tetragonal HfNb₂Ga₂ [P4/mbm] by r2SCAN => per-atom electron population of the occupied Ga(4p) states 2.3, mean energy of the filled gallium 4p states measured from the Fermi level -2.64 eV
VPd9Al2 [P4/mmm] by r2SCAN => per-atom electron population of the occupied V(3d) states 3.7, mean energy of the filled vanadium 3d states measured from the Fermi level -2.19 eV, per-atom electron population of the occupied Pd(4d) states 9.3, mean energy of the filled palladium 4d states measured from the Fermi level -2.99 eV, per-atom electron population of the occupied Al(3p) states 1.9, mean energy of the filled aluminum 3p states measured from the Fermi level -3.94 eV
LiMn2(PO4)3 [P-1] by r2SCAN+U => per-atom electron population of the occupied Mn(3d) states 4.7, DOS-weighted average of E − E_VBM over occupied Mn 3d states -4.17 eV, per-atom electron population of the occupied P(3p) states 1.0, DOS-weighted average of E − E_VBM over occupied P 3p states -5.13 eV, per-atom electron population of the occupied O(2p) states 5.0, DOS-weighted average of E − E_VBM over occupied O 2p states -2.90 eV
monoclinic C₇H₉CuMo₃N₅O₁₀ [P2₁/m] by r2SCAN+rVV10 => per-atom electron population of the occupied Cu(3d) states 9.2, DOS-weighted average of E − E_VBM over occupied Cu 3d states -2.22 eV, per-atom electron population of the occupied Mo(4d) states 3.4, DOS-weighted average of E − E_VBM over occupied Mo 4d states -4.71 eV, per-atom electron population of the occupied C(2p) states 2.7, DOS-weighted average of E − E_VBM over occupied C 2p states -4.69 eV